[r²SCAN] intermetallic Sr2Pd2Ag (space group Immm), +1.5% shear deformation between [010] and [100]: mean density of states in a window of roughly ±0.2 eV centred on EF = 0.307 states/eV per atom, strain energy Es = 0.598 meV per atom, stress in shear = 0.524 GPa
[LDA] Co2TiSi2 (cobalt titanium silicide) (space group I4/mmm): mean density of states in a window of roughly ±0.2 eV centred on EF = 0.533 states/eV per atom
[HSE] LaCdGa2Al (space group I-4m2): mean density of states in a window of roughly ±0.2 eV centred on EF = 0.373 states/eV per atom
[OFR2] L12 MnPt3: mean density of states in a window of roughly ±0.2 eV centred on EF = 0.765 states/eV per atom, average Fermi velocity = 4.328 10⁵ m/s, spin polarization around the Fermi energy = 21.45 %, largest local spin magnetic moment μ_spin = 3.864 μ_B [lab value: ordered moment = 3.6 μB (Cu3Au type, for Mn, 77 K, neutron diffraction and magnetization)]
[HSE] VTa2NbC4 (vanadium tantalum niobium carbide) (space group Pmmm): mean density of states in a window of roughly ±0.2 eV centred on EF = 0.325 states/eV per atom
[TM] Zr3TiN (space group Pm-3m): mean density of states in a window of roughly ±0.2 eV centred on EF = 1.005 states/eV per atom
[HSE] InYO2 (space group R-3m): mean density of states in a window of roughly ±0.2 eV centred on EF = 0.133 states/eV per atom
[HSE] intermetallic La4Cd3Ga (space group R-3m), constrained to the La4Zn3Ga lattice: mean density of states in a window of roughly ±0.2 eV centred on EF = 0.966 states/eV per atom
[GGA-PBEsol] BaIrRhO6 (barium iridium rhodium oxide) (space group P312), +0.5% strain applied along the [0001] axis: mean density of states in a window of roughly ±0.2 eV centred on EF = 0.666 states/eV per atom, strain energy Es = 0.085 meV per atom, uniaxial stress (tension positive) = 0.376 GPa
[HSE03] CuCoZnGa (space group F-43m): mean density of states in a window of roughly ±0.2 eV centred on EF = 0.205 states/eV per atom, spin polarization around the Fermi energy = -12.48 %, largest local spin magnetic moment μ_spin = 1.847 μ_B
[AM05] MgZr3Ir2NiAl2 (space group Amm2): mean density of states in a window of roughly ±0.2 eV centred on EF = 0.624 states/eV per atom
[PBEsol+SOC] ordered Sn0.5Ge0.5 (space group P63mc), +0.5% strain applied along the [0001] axis: mean density of states in a window of roughly ±0.2 eV centred on EF = 0.046 states/eV per atom
[rVV10] SnSTe (space group P-3m1): mean density of states in a window of roughly ±0.2 eV centred on EF = 0.417 states/eV per atom
[PBEsol+SOC] intermetallic TaIrCoNi (space group I-4m2), constrained to the TaIrPtNi lattice: mean density of states in a window of roughly ±0.2 eV centred on EF = 1.210 states/eV per atom, largest local spin magnetic moment μ_spin = 0.810 μ_B, magnitude of the largest atomic orbital magnetic moment = 0.073 μ_B
[r²SCAN] CsCl-type FeSi, under biaxial strain of +2% in the (111) plane, other dimensions fixed: mean density of states in a window of roughly ±0.2 eV centred on EF = 0.260 states/eV per atom, strain energy Es = 14.03 meV per atom, average in-plane stress (tensile positive) = 10.57 GPa
[LDA] Pt3TeSSe4 (space group P3m1), +1% biaxial strain in the (0001) plane: mean density of states in a window of roughly ±0.2 eV centred on EF = 0.307 states/eV per atom
[AM05+SOC] ordered W0.375Mo0.625 (space group P4/mmm) (remark: doubtful): mean density of states in a window of roughly ±0.2 eV centred on EF = 0.503 states/eV per atom
[GGA-PBEsol] intermetallic BaMg (space group P4/mmm): mean density of states in a window of roughly ±0.2 eV centred on EF = 0.859 states/eV per atom, average Fermi velocity = 4.981 10⁵ m/s, orientationally averaged unscreened plasma frequency = 3.900 eV, unscreened plasma energy in the basal plane = 3.904 eV, bare c-axis plasma frequency ωp,c = 3.893 eV, direction-averaged ρλ = 17.75 10⁻¹⁶ Ω m²
[r²SCAN] Al4N3Sb (space group Pm): mean density of states in a window of roughly ±0.2 eV centred on EF = 0.180 states/eV per atom
[LDA] CaF2-type NiSi2: mean density of states in a window of roughly ±0.2 eV centred on EF = 0.295 states/eV per atom, average Fermi velocity = 6.740 10⁵ m/s
[N12-SX] Ru2AlSi (ruthenium aluminum silicide) (space group Fm-3m), +1% strain applied along the [110] axis: mean density of states in a window of roughly ±0.2 eV centred on EF = 0.252 states/eV per atom, average Fermi velocity = 9.550 10⁵ m/s
[GGA-PBEsol] intermetallic V3Fe (space group Pm-3n), under biaxial strain of -2.25% in the (001) plane, other dimensions fixed: mean density of states in a window of roughly ±0.2 eV centred on EF = 0.758 states/eV per atom, strain energy Es = 23.17 meV per atom, average in-plane stress (tensile positive) = -14.48 GPa
[r2SCAN+rVV10] ordered MnFeHf0.5Zr0.5Si2 (space group C222): mean density of states in a window of roughly ±0.2 eV centred on EF = 0.406 states/eV per atom, spin polarization around the Fermi energy = 25.67 %, largest local spin magnetic moment μ_spin = 2.732 μ_B
[LDA] Ba2IrNiO6 (space group Fm-3m), +1% biaxial strain in the (001) plane: mean density of states in a window of roughly ±0.2 eV centred on EF = 0.609 states/eV per atom, spin polarization around the Fermi energy = 25.49 %, largest local spin magnetic moment μ_spin = 1.553 μ_B
[GGA-PBEsol] SnSi2 (tin silicide) (space group Imma), P = 0.5 GPa: mean density of states in a window of roughly ±0.2 eV centred on EF = 0.145 states/eV per atom
[HSE] intermetallic CaAu2AgZn2 (space group P-3m1), ε_biax = -3% in the (0001) plane: mean density of states in a window of roughly ±0.2 eV centred on EF = 0.351 states/eV per atom, strain energy Es = 18.98 meV per atom, average in-plane stress (tensile positive) = -4.065 GPa
[rSCAN] Ta2WVP4 (tantalum tungsten vanadium phosphide) (space group P-6m2): mean density of states in a window of roughly ±0.2 eV centred on EF = 0.354 states/eV per atom
[r2SCAN+rVV10] Cd5Ag (space group P-6m2), on the lattice of Au5Ag (remark: doubtful): mean density of states in a window of roughly ±0.2 eV centred on EF = 0.230 states/eV per atom
[r²SCAN] orthorhombic RuB2, ε_biax = -0.5% in the (100) plane: mean density of states in a window of roughly ±0.2 eV centred on EF = 0.197 states/eV per atom, strain energy Es = 0.950 meV per atom, average in-plane stress (tensile positive) = -3.379 GPa
[rVV10] CdGeSe2 (space group P4/mmm): mean density of states in a window of roughly ±0.2 eV centred on EF = 0.139 states/eV per atom
[LDA] LuCuSi (lutetium copper silicide) (space group P63mc), ε_biax = +3% in the (0001) plane: mean density of states in a window of roughly ±0.2 eV centred on EF = 0.161 states/eV per atom, strain energy Es = 20.66 meV per atom, average in-plane stress (tensile positive) = 6.849 GPa
[GGA-PBEsol] BaHf2As2 (barium hafnium arsenide) (space group I4/mmm): mean density of states in a window of roughly ±0.2 eV centred on EF = 0.767 states/eV per atom, modulus of rigidity (Hill average) = 32.25 GPa, E_Hill = 81.61 GPa, elastic tensor component C11 = 99.32 GPa, elastic tensor component C12 = 61.45 GPa, elastic tensor component C13 = 30.80 GPa